Within WC, VPtSi (space group F-43m) is found to have a volume of 16.0 Å³ per atom.
monoclinic AgLiF$_{4}$ (space group No. 14) (uniaxially strained by +3% along [100]) was studied in PBEsol, where its volume equals 13.5 Å³ per atom.
tetragonal Cs$_{2}$SiCl$_{2}$F$_{4}$ (space group No. 139) (under biaxial strain of +0.5% in the (110) plane) was studied in r²SCAN, where its volume equals 22.6 Å³ per atom.
trigonal Ca$_{2}$AsCl (space group No. 156) (under biaxial strain of +1.5% in the (0001) plane) was studied in GW (G0W0@PBE), where its computed band gap equals 2.65 eV.